Task: estimate the r²SCAN result for Au4CaMg2 [No. 139].
Answer: (1/ρ)(dρ/dT) at 300 K 0.35 % per K, electrical resistivity at 77 K 2.3 μΩ·cm, 300 K resistivity of a 8 nm line along the most conductive of the three axes 28 μΩ·cm, current-weighted average electron MFP ⟨ℓ⟩ at 300 K 16 nm, Drude momentum relaxation time at 300 K 15 fs and electronic part of the thermal conductivity at 300 K derived from the electrical resistivity via the W–F law 66 W/m·K

Q: What does r²SCAN give for MoRhTa2 [No. 225]?
A: The (1/ρ)(dρ/dT) at 300 K is 0.36 % per K, the electrical resistivity at 77 K is 5.2 μΩ·cm, the 300 K resistivity of a 8 nm line along the most conductive of the three axes is 41 μΩ·cm, the current-weighted average electron MFP ⟨ℓ⟩ at 300 K is 3.3 nm, the Drude momentum relaxation time at 300 K is 5.7 fs and the electronic part of the thermal conductivity at 300 K derived from the electrical resistivity via the W–F law is 24 W/m·K.

Q: What does r²SCAN give for NiSc [No. 221]?
A: The (1/ρ)(dρ/dT) at 300 K is 0.36 % per K, the electrical resistivity at 77 K is 1.4 μΩ·cm, the 300 K resistivity of a 8 nm line along the most conductive of the three axes is 13 μΩ·cm, the current-weighted average electron MFP ⟨ℓ⟩ at 300 K is 9.0 nm, the Drude momentum relaxation time at 300 K is 14 fs and the electronic part of the thermal conductivity at 300 K derived from the electrical resistivity via the W–F law is 88 W/m·K.

Q: What does PBEsol + SOC give for Bi3CuZr5 [No. 193]?
A: The (1/ρ)(dρ/dT) at 300 K is 0.35 % per K, the electrical resistivity at 77 K is 9.1 μΩ·cm, the 300 K resistivity of a 8 nm line along the most conductive of the three axes is 33 μΩ·cm, the current-weighted average electron MFP ⟨ℓ⟩ at 300 K is 5.2 nm, the Drude momentum relaxation time at 300 K is 13 fs and the electronic part of the thermal conductivity at 300 K derived from the electrical resistivity via the W–F law is 14 W/m·K.